Calculations on a sheet of HfSSe in Cm (1 layer) with HSE06+D3 yield an ionization potential of 6.4 eV.
With r²SCAN+D3(BJ), we obtain for a sheet of WSTe in Pm (2 layers) an ionization potential of 5.0 eV.
Calculations on Mg4HgSeTe4 in Imm2 with DFT (PBEsol) yield a shear modulus (Hill average) of 12.26 GPa, a Young's modulus (Hill average) of 33.25 GPa, a highest zone-centre vibration of the computed cell of 281.2 cm⁻¹, a Poisson's ratio (Hill average) of 0.356, a longitudinal speed of sound in a polycrystal of 3.463 km/s and a transverse speed of sound in a polycrystal of 1.636 km/s.
Calculations on Au3MgZr2 in P4/mmm, No. 123 with DFT-LDA yield a density of states within about 0.2 eV of the Fermi level of 0.764 states/eV per atom.
With PET-OMat-S (machine-learned potential), we obtain for AuCaIn4IrSr in P1, No. 1 a volume of 25 Å³ per atom.
In experiments on GeMn3 (phase not stated), the band gap is 0 eV (a metal, no gap). Calculations on GeMn3 in Pm-3m, No. 221 with rev-vdW-DF2 yield a calculated band gap of 0.0 eV.
With DFT (r2SCAN), we obtain for Al8CoRhRu6 in Cmmm, No. 65 an energy of mixing from Ru3CoAl4 and Ru3RhAl4 in the I4/mmm structure of 0.774 meV/atom.
Calculations on the V_Br× defect in Br2PdSe6 in P-1, No. 2 (27-atom supercell, referenced to the pure elements) with r²SCAN+D3(BJ)-ATM yield a formation energy of 2.3 eV.